Formula; Case; Functional; Remark; Result
two-atom system of uncharged Ba and W in free space; state: lowest found, energy reference: free atoms; scalar-relativistic LDA; "not checked against measurements; lacks spin-orbit coupling, which matters here"; "potential energy of interaction with the atoms 1.2 Å apart 128.8 eV; potential energy of interaction with the atoms 1.3 Å apart 83.29 eV; potential energy of interaction with the atoms 1.4 Å apart 53.80 eV; potential energy of interaction with the atoms 1.5 Å apart 34.02 eV; potential energy of interaction with the atoms 1.6 Å apart 20.73 eV; potential energy of interaction with the atoms 1.8 Å apart 6.376 eV"
a-InZnO (In:Zn = 1:3); "In atom (neighbours O at 2.09, 2.10, 2.16, 2.17 and 2.18 Å; H at 2.03 Å; nearest metal Zn at 2.99 Å; 2.03 Å from the defect) at an O vacancy holding two H (charge +1; as two H on metals; the missing O was bonded to 2 In and 2 Zn; nearest metals Zn at 1.8 Å, Zn at 2.4 Å, In at 2.5 Å, In at 2.6 Å and Zn at 2.7 Å)"; HSE06 on r2SCAN geometries; "a learned potential made the glass; the structure isn't a minimum in HSE06; this method's Ga and In couplings were 30 to 70% too small in two measured radicals; the isotropic part lacks core polarization; this form is never the stable one in HSE06"; "isotropic hyperfine constant A_iso of ¹¹⁵In -143 MHz; ¹¹⁵In hyperfine interaction along the principal axis of weakest coupling -97.0 MHz; principal ¹¹⁵In hyperfine coupling constant of intermediate magnitude -164 MHz; ¹¹⁵In A-tensor principal value (largest by absolute value) -168 MHz"